DFT results

r²SCAN+rVV10 gives anatase TiO2 with 2 Y for Ti and 2 interstitial H in 8 formula units (lowest arrangement found, stress-free, space group P1, the ideal anatase cell's axes a ≤ b) (remark: this method missed its lab check; the anatase cell is partly reconstructed) a fractional soft-mode contribution to ε_ion along c of 0.18.

r²SCAN+rVV10 predicts that beryllium- and fluorine-doped TiO₂ anatase (1 Be in place of titanium and 2 F in place of oxygen in 16 formula units) (lowest arrangement found, stress-free, space group P1, the ideal anatase cell's axes a ≤ b) (remark: this method missed its lab check; the cell is polar, so this may be a frozen ferroelectric's response) has a fractional soft-mode contribution to ε_ion along c of 0.19.

r²SCAN+rVV10 predicts that perovskite SrTiO3 with 1 Sr for Ti and 1 O vacancy in 8 formula units (lowest arrangement found, stress-free, space group P1, pseudocubic axes a ≤ b ≤ c) (remark: this method missed its lab check; the cell is polar, so this may be a frozen ferroelectric's response; omits the quantum motion that keeps real SrTiO3 non-polar) has a fractional soft-mode contribution to ε_ion along c of 0.11.